Calculated properties

Crystal & Space group & System & Method & Remark & Average electron effective mass [m₀] & measured \\
\hline
triclinic C12H4F4At2O2 & P-1 & - & optPBE-vdW & doubtful & 2.74 & - \\
tetragonal AuInS2 & P4_2/m & +1% biaxial strain in the (001) plane, other dimensions held & r2SCAN & doubtful: it relaxed to a cell whose proportions differ from the given one's by over 8% & 1.93 & - \\
Ga2Al3BN6 & R3 & - & r2SCAN & - & 0.29 & - \\
SnGeO3 & P21/m & - & optB88-vdW & - & 0.45 & - \\
tetragonal YNbSe4 & I4_1/a & at 2 GPa & PBEsol & doubtful: the gap is so narrow that the bands may be inverted & 1.13 & - \\
monoclinic Sr2AuAsO6 & C2/m & +0.75% biaxial strain in the (010) plane & r2SCAN & doubtful & 3.54 & - \\
SrTiO3 & Amm2 & on the lattice of BaTiO3 & AM05 & - & 0.77 & SrTiO3 (phase not stated): electron mass 5 m_e (1.4e+20 carriers per cm³, 0.3 to 4 K, density-of-states, all ellipsoids, n-type, electronic heat capacity) \\
tetragonal Zn2SeS & P-4m2 & - & LAK & - & 0.18 & - \\